Crystal  Symmetry  Case  Method  Isotope shift of the harmonic wavenumber (D in place of the defect's H) [cm-1]  Harmonic H/D wavenumber ratio (D in place of the defect's H)
4H-SiC  P63mc  Sc–H defect pair (Sc_Si–H_i), 4H polytype, charge -2, Cs symmetry, local vibrational mode: the 2nd highest of 3  r2SCAN  -328.9  1.328